Simulation summary

We ran DFT (PBEsol) on CoNiAl2 (space group P4/mmm) (at 4.5 GPa) (remark: without LO-TO splitting) and found that its top zone-centre optical mode is 400 cm-1.